First-principles data

PBEsol predicts that C diffusion along the Σ11 (113)[1-10] symmetric tilt grain boundary in bcc Mo (remark: the same calculation in r2SCAN missed its lab check) has a relative energy of substitutional C, referenced to the most stable C state there of 2.03 eV and an energy of interstitial C above the most favourable C configuration there of 0.00 eV.